Calculated properties

1. CoPt2Cu3 [Cmcm]: DFT (LDA) (remark: doubtful: it includes the strain energy of another functional's geometry) mixing enthalpy with respect to P63/mmc CoCu and P63/mmc PtCu 20.83 meV/atom